Simulation summary

rev-vdW-DF2//r2SCAN+rVV10 run on InF3(01-12), reaction In(OCH3)* + 2 F* → In vacancy + InF2(OCH3)(g) at a top In atom (originally bonded to 6 F), 1.17 nm² cell (remark: not checked against measurements) finished: etch product desorption energy = 4.46 eV
HSE06-D3(BJ)//r2SCAN+rVV10 run on β-ZrF4(100), reaction ZrI4* → Zr vacancy + ZrI4(g) at a top Zr atom (originally bonded to 6 F), 1.54 nm² cell (remark: not checked against measurements) finished: etch product desorption energy = 1.57 eV
HSE06-D3(BJ)//r2SCAN+rVV10 run on (100) surface of β-ZrF4, reaction Zr(NH2)4* → Zr vacancy + Zr(NH2)4(g) at a top Zr atom (originally bonded to 6 F), 1.54 nm² cell (remark: not checked against measurements; a state may be metastable) finished: etch product desorption energy = 4.36 eV
RPBE//r2SCAN+rVV10 run on amorphous HfO2 with 6.7 F/nm², reaction Hf(HCOO)* + 3 F* → Hf vacancy + HfF3(HCOO)(g) at a top Hf atom (originally bonded to 5 F and 1 O), 1.19 nm² cell (remark: not checked against measurements; one patch of a glass that a learned potential made; the surface is metastable, as it has a lower form) finished: etch product desorption energy = 1.71 eV
RPBE//r2SCAN+rVV10 run on GaF3(01-12) with a single extra GaF3 formula unit, reaction GaCl2* + F* → GaFCl2(g) at the added Ga atom (originally bonded to 6 F), 2.01 nm² cell (remark: not checked against measurements) finished: etch product desorption energy = 0.59 eV
HSE06-D3(BJ)//r2SCAN+rVV10 run on NiCl2(10-14), reaction Ni(hfac)2* → Ni vacancy + Ni(hfac)2(g) at a top Ni atom (originally bonded to 5 Cl), 1.44 nm² cell (remark: not checked against measurements; a structure isn't fully relaxed; another spin state is close in energy; crowded by its periodic images) finished: etch product desorption energy = 1.91 eV
RPBE//r2SCAN+rVV10 run on HfF4(100), reaction Hf(acnac)2* + 2 F* → Hf vacancy + HfF2(acnac)2(g) (acnac = 4-iminopent-2-en-2-olate) at a top Hf atom (originally bonded to 6 F), 1.52 nm² cell (remark: not checked against measurements; a state may be metastable) finished: etch product desorption energy = -0.53 eV
ωB97M-V//r2SCAN+rVV10 run on fluorinated wurtzite ZnO (10-10) surface with an F coverage of 11.9 nm⁻², reaction Zn(DME)* + 2 F* → Zn vacancy + ZnF2(DME)(g) (DME = 1,2-dimethoxyethane) at a top Zn atom (originally bonded to 4 F and 1 O), 1.34 nm² cell (remark: not checked against measurements; the surface is metastable, as it has a lower form) finished: etch product desorption energy = 2.91 eV
rev-vdW-DF2//r2SCAN+rVV10 run on α-AlF3(01-12) with an added AlF3 monomer, reaction AlH3* → AlH3(g) at the added Al atom (originally bonded to 5 F), 1.92 nm² cell (remark: not checked against measurements) finished: etch product desorption energy = 2.03 eV
RPBE//r2SCAN+rVV10 run on clean amorphous Al2O3 surface, reaction AlCl3(PMe3)* + 3 H* (on O) → Al vacancy holding 3 H + AlCl3(PMe3)(g) at a top Al atom (originally bonded to 3 O), 1.11 nm² cell (remark: not checked against measurements; a state may be metastable; one patch of a glass that a learned potential made) finished: etch product desorption energy = 0.89 eV
HSE06-D3(BJ)//r2SCAN+rVV10 run on clean bixbyite In2O3(111), reaction InCl3(NH3)* + 3 H* (on O) → In vacancy holding 3 H + InCl3(NH3)(g) at a top In atom (originally bonded to 5 O), 1.78 nm² cell (remark: not checked against measurements; a state may be metastable; the last uptake includes an O atom's return to its site) finished: etch product desorption energy = 3.03 eV
ωB97M-V//r2SCAN+rVV10 run on MgF2(110), reaction MgCl2* → Mg vacancy + MgCl2(g) at a top Mg atom (originally bonded to 5 F), 1.58 nm² cell (remark: not checked against measurements; a state may be metastable) finished: etch product desorption energy = 4.49 eV
rev-vdW-DF2//r2SCAN+rVV10 run on hexagonal La2O3(0001) with no adsorbed species, reaction La(OCH3)3* + 3 H* (on O) → La vacancy holding 3 H + La(OCH3)3(g) at a top La atom (originally bonded to 6 O), 1.20 nm² cell (remark: not checked against measurements) finished: etch product desorption energy = 4.14 eV
RPBE//r2SCAN+rVV10 run on surface-fluorinated monoclinic HfO2(-111) (F coverage: 18.3 atoms/nm²), reaction Hf(NMe2)2* + 2 F* → Hf vacancy + HfF2(NMe2)2(g) at a top Hf atom (originally bonded to already come out onto the surface, 6.3 Å from its site, and has 6 F), in a rebuilt form of the surface, 1.31 nm² cell (remark: not checked against measurements; the surface has many rebuilt forms, and lower ones may exist; the surface is metastable, as it has a lower form) finished: etch product desorption energy = 0.56 eV
HSE06-D3(BJ)//r2SCAN+rVV10 run on β-Ga2O3(010) slab with a fluorinated surface holding 11.6 F per nm², reaction Ga(Me2amd)2* + F* → Ga vacancy + GaF(Me2amd)2(g) (Me2amd = N,N'-dimethylacetamidinate) at a top Ga atom (originally bonded to 3 F and 2 O), 1.37 nm² cell (remark: not checked against measurements; a state may be metastable; the surface is metastable, as it has a lower form) finished: etch product desorption energy = 5.10 eV
HSE06-D3(BJ)//r2SCAN+rVV10 run on β-PbF2(111), reaction Pb(CH3)* + F* → Pb vacancy + PbF(CH3)(g) at a top Pb atom (originally bonded to 7 F), 1.35 nm² cell (remark: not checked against measurements; the vacancy's form may be peculiar to r2SCAN+rVV10) finished: etch product desorption energy = 2.04 eV
HSE06-D3(BJ)//r2SCAN+rVV10 run on ScF3 (100) facet at its site of sixfold coordination, reaction Sc(CH3)2* + F* → Sc vacancy + ScF(CH3)2(g) at a top Sc atom (originally bonded to 6 F), 1.62 nm² cell (remark: not checked against measurements; includes a rearrangement of the surface; the vacancy's form may be peculiar to r2SCAN+rVV10) finished: etch product desorption energy = 4.68 eV
RPBE//r2SCAN+rVV10 run on ZnF2(110), reaction Zn* + 2 F* → Zn vacancy + ZnF2(g) at a top Zn atom (originally bonded to 5 F), 1.65 nm² cell (remark: not checked against measurements) finished: etch product desorption energy = 1.83 eV
rev-vdW-DF2//r2SCAN+rVV10 run on LaF3(0001), reaction LaH3* → La vacancy + LaH3(g) at a top La atom (originally bonded to 9 F), 1.33 nm² cell (remark: not checked against measurements) finished: etch product desorption energy = 6.17 eV
RPBE//r2SCAN+rVV10 run on MgCl2(10-14), reaction Mg(CF3COO)2* → Mg vacancy + Mg(CF3COO)2(g) at a top Mg atom (originally bonded to 5 Cl), 1.56 nm² cell (remark: not checked against measurements) finished: etch product desorption energy = 0.92 eV